DFT results

- TiCo6Ge6 (P6/mmm): r²SCAN (remark: doubtful: it includes the strain energy of another functional's geometry) E<sub>form</sub> -0.15 eV atom⁻¹